otherwise H-covered 3C-SiC(001)-2×1, reaction C2H5* → H* + C2H4(g) (β-hydride elimination; the group's β H atom goes to the Si atom that bore the alkyl) at the two atoms of one dimer (Si-C2H5 and Si-H), 1.52 nm² cell by RPBE//r2SCAN+rVV10 (remark: not checked against measurements; a lower path may exist; other bonds change too) => activation barrier 3.64 eV, barrier for the back reaction of the adsorbed products 1.20 eV
α-cristobalite SiO2(101) with 4.9 single silanols per nm², band of the O-H stretch of OH bonded to Ru and Si (one mode per cell) at the reacting site before the step O-Ru(C5H5)* + H2O → O-Ru(OH)* + CpH (earlier: RuCp2 binds at O-H and loses Cp as CpH), 1.6 nm² cell by r2SCAN+rVV10 (remark: not checked against measurements) => IR intensity per cell from the dynamic dipole normal to the surface 8.0 km/mol
IL-type (ilmenite) RbNbO3, at equilibrium lattice parameters by DFT-LDA (remark: not checked against measurements; the perovskite cell is probably only metastable; the ilmenite-type cell's phonons weren't tested) => energy relative to perovskite 59.9 meV per formula unit
bare MgO(100) slab, etch step SF4(g) → F (on 1 Mg) + SF3 (on 2 Mg and 1 O), with the surface's Mg-O parted (SF4 breaking its S-F bond), cell area 1.41 nm² by r2SCAN+rVV10 (remark: the saddle covers only a later part of the step) => scissile F–S bond length in the transition structure 2.57 Å